According to r2SCAN, Ca substituting for Si in 3C-SiC (space group F4̄3m, #216) (charge +1, 3 unpaired electrons) has a nearest-neighbor Ca–C distance (4 C atoms) of 2.26 Å and a stretching force constant between calcium and each of its 4 nearest carbon atoms of 7.0 eV/Å².